Calculated properties

Formula	Space group	Method	CBM effective mass [mₑ]
KAsSe3	Immm	mBEEF	0.50